Computed values

r2SCAN+U predicts that Li2 Mn1 Ni1 O4 [Imma] has a mass density of 4.62 g/cc and an E_hull (compound itself excluded from the hull) of 37 meV/atom. DFT (r2SCAN) gives Ba1 Cu2 S2 [Pnma] a mass density of 5.67 g/cc, an E_hull (compound itself excluded from the hull) of 3 meV/atom and an atomization energy per atom of 4.27 eV atom⁻¹. As measured, CuSO4 (Pnma) has a density of 3.89 g/cm³ (chalcocyanite, calculated from the cell, X-ray cell) and a cohesive energy of 2385.2 kJ/mol, or 4.1201 eV per atom (298.15 K, atomisation enthalpy at 298 K). DFT (r2SCAN) predicts that chalcocyanite (CuSO4) has a mass density of 3.89 g/cc, an E_hull (compound itself excluded from the hull) of -62 meV/atom and an atomization energy per atom of 4.25 eV atom⁻¹. DFT (r2SCAN) gives Co1 K1 Li1 O2 [P2_1/c] a mass density of 3.44 g/cc, an E_hull (compound itself excluded from the hull) of 75 meV/atom and an atomization energy per atom of 4.05 eV atom⁻¹.